Calculated properties

At the HSE06 with spin-orbit coupling where it matters, averaged at 300 K level, Br1 Ge1 I1 in P3m1, No. 156 shows a ⟨mh*⟩ (HSE06) of 1.18 m₀.

According to HSE06 hybrid DFT, CuPt-ordered Ga0.5Al0.5As in R3m, No. 160 has an E_form of -0.53 eV atom⁻¹.

At the PBE0 level, Al2 O6 Sr3 in I4/mmm, No. 139 shows an E_form of -3.00 eV atom⁻¹. As measured, Al2 O6 Sr3 (Pa-3) has a formation enthalpy of -844.79 kcal/mol (298 K).

At the r2SCAN meta-GGA level, Ca1 Pd2 Si1 (211) in Pnma, No. 62 shows an E_vac − EF of 3.77 eV.

According to Meep, on r2SCAN, Ni5 Ru2 in C2/c, No. 15 has a wire-grid polarizer extinction ratio at 248 nm of 20.2 dB and a pass-axis transmittance of the wire grid at 248 nm of 49 %.

According to Boltzmann equation in r2SCAN, N2 Zn1 Zr1 in Pna2_1, No. 33 (temperature: 300, grain: 20) has an average κL at 300 K (BTE, r2SCAN) of 14.66 W/(m K), a smallest principal value of the lattice thermal conductivity tensor at 300 K from the Boltzmann transport equation with r²SCAN of 13.18 W/(m K), a ratio of κL in the most conductive direction to that in the least conductive at 300 K (Boltzmann transport, r²SCAN) of 1.24, a mean fractional phonon linewidth at T = 300 K from r²SCAN Boltzmann transport calculations of 1.30 %, a fraction of the phonon thermal conductivity carried by interband tunneling at 300 K (r2SCAN BTE) of 2.00 % and a mean phonon thermal conductivity κph at 300 K and 20 nm grain size calculated with the r2SCAN functional of 4.75 W/(m K).

At the r2SCAN+rVV10 level, ordered MgTe0.75S0.25 in Pmm2, No. 25 shows a density ρ of 3.51 g/cm³, an E_hull (compound itself excluded from the hull) of 44 meV atom⁻¹ and an energy of cohesion of 3.38 eV atom⁻¹.

According to r2SCAN, with independent particles, Cu1 Nd1 Sb2 in P4/nmm, No. 129 has an Im(ñ) of the film at 365 nm of 3.00 and a film refractive index at 365 nm of 2.67.

At the r2SCAN meta-GGA level, α-Ge3N4 shows a density ρ of 5.24 g/cm³, an E_hull (compound itself excluded from the hull) of -155 meV atom⁻¹ and an energy of cohesion of 4.56 eV atom⁻¹. Experiment gives it a density of 5.25 g/cm³ (α).

At the r2SCAN meta-GGA level, Pt1 Si2 Zr2 in C2/m, No. 12 shows a ⟨ε2^inter⟩ (λ = 800–2500 nm) of 30.7, a volume-normalized absorption cross-section of a small spherical particle in water, averaged over λ = 700–1350 nm of 4.9 μm² per μm³ and a volume-normalized absorption cross-section of a small spherical particle in water, averaged over λ = 400–700 nm of 13.4 μm² per μm³.

According to r2SCAN meta-GGA, As1 Ga1 Y2 (010) in Cmcm, No. 63 has an E_vac − EF of 3.59 eV.

According to r2SCAN+rVV10, ordered BeTe0.6Se0.4 in C2, No. 5 (temperature: 300) has a maximum directional lattice thermal conductivity at 300 K from the Boltzmann transport equation with r2SCAN of 40.33 W/(m K), an isotopically pure average lattice thermal conductivity at 300 K (r2SCAN, BTE) of 54.83 W/(m K), a four-phonon (4ph) share of scattering among the phonons responsible for heat transport at 300 K from the Peierls–Boltzmann equation in r2SCAN of 5.6 %, a r2SCAN BTE mean free path Λ50 at 50% thermal conductivity accumulation at 300 K of 199.9 nm, a r2SCAN phonon thermal conductivity in the a direction at 300 K from Boltzmann transport theory of 38.43 W/(m K) and a BTE-calculated b-direction phonon thermal conductivity κph at 300 K in r2SCAN of 35.50 W/(m K).

At the r2SCAN meta-GGA level, Ag1 Br2 Se6 (110) in P-1, No. 2 shows a surface formation energy of 0.14 J/m².

At the AMSET (on r2SCAN's bands) level, P1 Sb1 Sn1 Zn1 in Cc, No. 9 shows an electron drift mobility in the photodiode of 3641.6 cm² V⁻¹ s⁻¹ and a μp in the photodiode of 935.1 cm² V⁻¹ s⁻¹.

At the r2SCAN meta-GGA level, Al2 Ga1 Mn1 in P4_2/mnm, No. 136 shows a net magnetic moment μ of 0.00 Bohr magnetons per atom.

At the AMSET without the carriers' screening of phonons (r2SCAN's bands fitted to HSE06's, with spin-orbit coupling) level, AgZnGaS3 in I-42d (temperature: 600, bands: hse06, carriers: electrons, doping: 19) shows a μe (AMSET, 600 K) of 88 cm² V⁻¹ s⁻¹, an electron mobility μe at 600 K along the second-highest-mobility axis (AMSET) of 87 cm² V⁻¹ s⁻¹, a ratio of POP to total scattering rate for electrons in the pristine crystal at T = 600 K of 95 %, a 1/τ_POP (electrons, pure crystal, 600 K) of 87.0 per ps, a μe (n = 10¹⁹ cm⁻³, 600 K, AMSET) of 66 cm² V⁻¹ s⁻¹ and an electrical conductivity at an electron concentration of 10¹⁹ cm⁻³ and 600 K (AMSET) of 106 S/cm.